DFT results

Task: estimate the PET-OMat-S (machine-learned potential) result for TaNbP2 (P-6m2).
Answer: K$_0$ 191 GPa

Task: estimate the HSE06@PBE result for a two-dimensional structure of calcium diiodide.
Answer: electron affinity χ 2.17 eV

Q: What does GGA-PBEsol give for CdPO$_3$ (No. 146) (+2.4% uniaxial strain along [0001], other dimensions held)?
A: The elastic strain energy is 0.995 meV/atom and the uniaxial stress (+ tensile, − compressive) is 0.934 GPa.

Q: What does rev-vdW-DF2 give for α-germanium(II) sulfide (-1% uniaxial strain along [001]) (remark: doubtful: the k-points may have missed a band edge, or a crossing of bands)?
A: The calculated bandgap is 1.02 eV.
In experiments on unstrained GeS (Pnma), the band gap is 1.77 eV (298 K).

Task: estimate the PET-OMat-S (machine-learned potential) result for RbMg4ScAs4 (P2/m).
Answer: cell volume per atom 24.3 Å^3/atom

Q: What does GGA-PBEsol give for vacancy-ordered double perovskite cesium chlorostannate (No. 225) (+1.6% uniaxial strain along [001])?
A: The elastic strain energy is 0.227 meV/atom and the uniaxial stress (+ tensile, − compressive) is 0.196 GPa.

Task: estimate the r2SCAN+D3(BJ) result for α-AuO$_2$F$_6$ (at 8 GPa).
Answer: calculated bandgap 0.00 eV

Q: What does LDA give for a two-dimensional structure of Ga$_2$Bi$_2$As$_3$Br$_3$?
A: The calculated smallest valence-to-conduction band gap at the same k-point is 0.828 eV.